First-principles data

Calculations on CsKBe$_{2}$O$_{3}$ [#12] with r²SCAN yield a theoretical density of 3.13 g/cm^3, an energy relative to the most stable decomposition products of 28 meV per atom and a cohesive energy of the solid of 4.79 eV atom⁻¹.
Calculations on Fe2OCl4 [C2/m] with r2SCAN+U yield a theoretical density of 2.54 g/cm^3.